DFT results

CuFe2Rh3S8 (R3m) by r²SCAN → energy above hull 11 meV/atom, cohesive energy 4.38 eV/atom, density 5.15 g/cm³
tetragonal LaMnCuGe2 (I-4m2) by r²SCAN → states at the Fermi level per eV per atom of its element (La 5d) 0.54, states at the Fermi level per eV per atom of its element (La 4f) 0.083, states at the Fermi level per eV per atom of its element (Mn 3d) 0.49, states at the Fermi level per eV per atom of its element (Cu 3d) 0.12, states at the Fermi level per eV per atom of its element (Ge 4s) 0.028, states at the Fermi level per eV per atom of its element (Ge 4p) 0.25
orthorhombic CuMnO2F2 (Cmmm) by r2SCAN+U+rVV10 → net magnetic moment 0.00 μB/atom
TiV3Sb2(PO4)6 (P1) by r2SCAN+U → sizes of spin moments (with spin-orbit coupling, Ti) 0.70 μB, sizes of spin moments (with spin-orbit coupling, V) 1.51 μB, net spin moment (with spin-orbit coupling) 7.00 μB per formula unit
tetragonal Y2Pd9Sn (P4/mmm), 119Sn nuclear gamma resonance (NGR) spectrum by r²SCAN → isomer shift against CaSnO3 or SnO2 (Sn) 1.73 mm/s, quadrupole splitting (Sn) 0.20 mm/s, field gradient Vzz (Sn) -2.39 ×10²¹ V/m², field gradient's asymmetry (Sn) 0.00
monoclinic In4GaSn4 (P2/m) by r²SCAN → colour CIELAB (L*) 94, colour CIELAB (a*) -1, colour CIELAB (b*) -1, colour CIELAB (C*) 1
orthorhombic Cs2AgCrS4 (Fddd) by HSE06 → calculated band gap 0.93 eV
monoclinic Ba7Au2N2 (C2/m) by r²SCAN → mean Bader basin volume (Ba) 45.2 Å³, mean Bader basin volume (Au) 57.7 Å³, mean Bader basin volume (N) 25.6 Å³
RaHg2F8 (I422) by r²SCAN → hole mass (in the ab plane) 45 m_e
eta-carbide Mo3Co3C by r²SCAN → bulk modulus 246 GPa
KMoO(P2O7) (P21/c) by r2SCAN+U → nearest neighbours (P–O) 1.48 Å, nearest neighbours (Mo–O) 1.68 Å, nearest neighbours (K–O) 2.60 Å
monoclinic C2H10MoN2O10S2 (C2/c) by r2SCAN+U+rVV10 → elastic constant (C44) 15.2 GPa, elastic constant (C55) 20.8 GPa, elastic constant (C66) 10.5 GPa, elastic constant (C15) -5.6 GPa, elastic constant (C25) 3.4 GPa, elastic constant (C35) -1.4 GPa
monoclinic WAl3 (C2/m) by r²SCAN → mean Bader charge (W) -3.67 e, mean Bader charge (Al) 1.22 e
LaFeAs2 (Pmma) by r²SCAN → log moment slope with log volume 0.38, hydrostatic bulk modulus 84.0 GPa
orthorhombic RbNiScF6 (Imma) by r2SCAN+U → electron density of states mass 6.1 m_e, effective density of conduction states at 300 K 3.8e+20 per cm³, distance to the next conduction band of its spin 0.26 eV, hole mass 5.5 m_e, hole density of states mass 15 m_e, effective density of valence states at 300 K 1.4e+21 per cm³
C17H17N3OS (P-1) by r2SCAN+rVV10 → electron density of states mass 5.7 m_e, effective density of conduction states at 300 K 3.4e+20 per cm³, distance to the next conduction band 0.00 eV, hole mass 9.7 m_e, hole density of states mass 6.6 m_e, effective density of valence states at 300 K 4.3e+20 per cm³
monoclinic C16H13Cl2N3S (C2/c) by r2SCAN+rVV10 → electrons per atom (filled shells, C 2p) 2.6, band centre from the valence band top (filled shells, C 2p) -5.65 eV, electrons per atom (filled shells, H 1s) 0.7, band centre from the valence band top (filled shells, H 1s) -6.68 eV, electrons per atom (filled shells, N 2p) 3.4, band centre from the valence band top (filled shells, N 2p) -5.03 eV
tetragonal Ca2Ni3PtSi4 (P-4m2) by r²SCAN → interband ε2 (0.5 eV) 88, interband ε2 (0.75 eV) 60, interband ε2 (1 eV) 38, interband ε2 (1.25 eV) 22, interband ε2 (1.5 eV) 15, interband ε2 (2 eV) 12
triclinic (H3O)VF6 (P-1) by r2SCAN+rVV10 shifted to the HSE06 gap → refractive index at 589 nm (at 39° from a) 1.71, refractive index at 589 nm (at 36° from c) 1.73, refractive index at 589 nm (at 10° from b) 1.74
tetragonal YNi4B2 (P4_2/mnm) by r²SCAN → interband ε2 (0.5 eV) 72, interband ε2 (0.75 eV) 43, interband ε2 (1 eV) 36, interband ε2 (1.25 eV) 43, interband ε2 (1.5 eV) 37, interband ε2 (2 eV) 20
tetragonal TaCoAl2 (P4/mmm) by r²SCAN → absorption of a small sphere in water (400 to 700 nm) 15 μm²/μm³, absorption of a small sphere in water (700 to 1350 nm) 5.3 μm²/μm³
tetragonal Ca2Ag3Ga4Al (P-4m2) by r²SCAN → reflectance (450 nm) 47 %, reflectance (550 nm) 51 %, reflectance (633 nm) 62 %, reflectance (650 nm) 65 %
orthorhombic Mg4In3Bi (Pmma) by r²SCAN → width of hyperbolic range 0.00 eV, mean interband ε2 from 800 to 2500 nm 63
hexagonal Pd2HfAl (P6_3/mmc) by r²SCAN → elastic constant (C11) 254 GPa, elastic constant (C12) 132 GPa, elastic constant (C13) 114 GPa, elastic constant (C33) 268 GPa, elastic constant (C44) 48.6 GPa